DFT results

We ran DFT-HSE06 on a (11$\bar{2}$0)-oriented rhombohedral SnInAg surface in No. 160 (6.7-Å-thick slab) (remark: doubtful: it includes the strain energy of another functional's geometry) and found that its surface energy γ is 0.31 J m⁻².

We ran HISS on a (110)-oriented surface of As1 Li2 Na1 O4 in Pmn21 (8.4 Å film) and found that its theoretical E$_{g}$^dir is 6.643 eV.

When the (110) surface of MgIrRhAl in F-43m (4.3 Å film) is calculated with DFT-HSE06, the workfunction is 4.43 eV.

We ran HISS+SOC on a (001)-oriented monoclinic MoYN$_{3}$ surface in No. 15 (11.5-Å-thick slab) and found that its conduction band minimum below the vacuum level is 3.85 eV.